Computed values

Q: What does DFT (PBEsol) give for ScHf3As2 (P-4m2, No. 115)?
A: The calculated electronic band gap is 0.00 eV.

Task: estimate the DFT (PBEsol) result for a (100) thin film of Rh2YB2C (about 8 Å thick).
Answer: electron work function 4.46 eV

Task: estimate the GAM result for Ni3Co4Fe(11-20) surface (R3m, No. 160) (3.7 Å film).
Answer: largest on-site spin moment 3.037 Bohr magnetons

Q: What does DFT (PBEsol) give for PdHfZr2Si4 (Pm, No. 6)?
A: The D(E) averaged from about 0.4 eV below to about 0.4 eV above EF is 0.524 states/eV per atom.

Task: estimate the hybrid DFT (HSE06) result for NiCu2Al2 (R3m).
Answer: D(E) averaged from about 0.4 eV below to about 0.4 eV above EF 0.326 states/eV per atom

Q: What does HISS give for NiFeHfSi2 (I-4m2, No. 119)?
A: The D(E) averaged from about 0.4 eV below to about 0.4 eV above EF is 0.266 states/eV per atom.

Task: estimate the MACE-MPA-0 (machine-learned potential) result for the (101) surface of Hf2MoSi2 (P4/mbm) (11.4 Å film).
Answer: E_surf 2.39 J/m^2

Q: What does PET-OMat-S (machine-learned potential) give for the neutral Se self-interstitial in PtSc6Se2 (P-62m, No. 189) (27-atom cell, from the pure elements)?
A: The E_form is -0.09 eV.

Q: What does hybrid DFT (HSE06) give for Fe substituting for Cd in cadmium germanium diphosphide chalcopyrite (1 in 8)?
A: The substitutional energy is 0.05 eV.

Task: estimate the r2SCANh result for BiAl2SbO8 (Cmmm, No. 65).
Answer: calculated energy separation between the highest filled and lowest empty states 1.869 eV

Q: What does DFT (LDA) give for Sb substituting for Zn in chalcopyrite zinc silicon diphosphide (1 in 10) (remark: doubtful)?
A: The net spin magnetic moment per cell is 0.000 Bohr magnetons and the largest on-site spin moment is 0.000 Bohr magnetons.

Q: What does mBEEF give for diyttrium triselenide(010) surface (C2/c, No. 15) (12.0 Å film)?
A: The E_vac − E_VBM is 6.06 eV.

Q: What does GW (G0W0@PBEsol) give for Zn2CdMgSe4 (Cm, No. 8)?
A: The calculated electronic band gap is 1.93 eV.

Task: estimate the rev-vdW-DF2 result for a sheet of MoVS4 (C2/m) (2 layers).
Answer: D(E) averaged from about 0.2 eV below to about 0.2 eV above EF 0.552 states/eV per atom

Q: What does DFT (PBEsol) give for Co6USc3Ge2 (P3m1, No. 156)?
A: The volume per atom is 13.7 A^3/atom.

Task: estimate the DFT (r2SCAN) result for Ga12AuCu11Mn12 (P-62m, No. 189).
Answer: D(E) averaged from about 0.4 eV below to about 0.4 eV above EF 0.442 states/eV per atom, spin polarisation near the Fermi level -54.38 % and largest on-site spin moment 3.909 Bohr magnetons

Q: What does TM give for a (110) thin film of NbTiO4 (about 7 Å thick ({100} on the underlying tetragonal axes))?
A: The calculated electronic band gap is 0.00 eV.

Q: What does r2SCAN+rVV10 give for LiFeTi2O6 (R3) (remark: not the ground state)?
A: The largest on-site spin moment is 4.017 Bohr magnetons.

Q: What does DFT (PBEsol) give for MnCoS3(010) surface (P2_1/m, No. 11) (9.8 Å film) (remark: doubtful)?
A: The electron work function is 5.28 eV.

Task: estimate the r2SCAN+D4 result for neutral antisite Al on the As sublattice (next to 3 Al and 1 Ga) in Al2Ga3P2As3 (Cm, No. 8) (30-atom cell).
Answer: net spin magnetic moment per cell 2 Bohr magnetons and largest on-site spin moment 0.284 Bohr magnetons

Task: estimate the r2SCAN-L result for SnSc2Se (R-3m, No. 166).
Answer: D(E) averaged from about 0.4 eV below to about 0.4 eV above EF 0.674 states/eV per atom

Task: estimate the DFT (PBEsol) result for Au2IrMg3(110) surface (P4/mmm, No. 123) (4.4 Å film).
Answer: D(E) averaged from about 0.2 eV below to about 0.2 eV above EF 0.706 states/eV per atom

Task: estimate the hybrid DFT (HSE06) result for Nd2LiO3H(010) surface (Immm, No. 71) (3.6 Å film).
Answer: E_vac − E_VBM 5.28 eV

Task: estimate the HISS result for Cu2Si(10-10) surface (P-62m, No. 189) (21.9 Å film) (remark: doubtful: it includes the strain energy of another functional's geometry).
Answer: E_surf 1.20 J/m^2

Q: What does optPBE-vdW give for a two-dimensional crystal of MoCu2Se4 (P-42m, No. 111) (1 layer)?
A: The conduction band minimum below the vacuum level is 4.44 eV.

Q: What does vdW-DF-cx give for NiIr4(100) surface (I4/m, No. 87) (8.9 Å film)?
A: The electron work function is 5.17 eV.

Task: estimate the rev-vdW-DF2 result for Sr substituting for K in CsKSb3 (Fmmm) (1 in 6) (remark: doubtful: it includes the strain energy of another functional's geometry).
Answer: substitutional energy -0.85 eV

Task: estimate the hybrid DFT (HSE06) result for a neutral missing O atom (2-fold site) in V2SrBa2O8 (R-3m, No. 166) (26-atom cell, from the pure elements) (remark: doubtful: the cell's symmetry or starting geometry may have kept it from a lower structure).
Answer: E_form 4.95 eV

Task: estimate the DFT (r2SCAN) result for CdMg2Se3 (Cc, No. 9).
Answer: a-axis length 7.355 angstrom, lattice parameter b 12.74 angstrom, cell parameter along the c axis 7.361 angstrom and conventional unit-cell parameter β 109.5 deg

Task: estimate the DFT (PBEsol) result for Mg4CdHg5S2Se8 (Pm).
Answer: maximum phonon frequency at Γ (simulation cell) 297.2 cm^-1, median photon energy of the optical transitions 3.739 eV and mixing energy relative to Mg2Cd3SSe4 and Mg2Hg3SSe4 in the R3m structure 1.456 meV per atom

Q: What does r2SCAN+D3(BJ) give for BiCuMg14 (P-6m2, No. 187)?
A: The D(E) averaged from about 0.4 eV below to about 0.4 eV above EF is 0.349 states/eV per atom.

Task: estimate the DFT (r2SCAN) result for a neutral H interstitial in YNa2KI6 (R3, No. 146) (30-atom cell).
Answer: max. displacement of host atoms 0.331 angstrom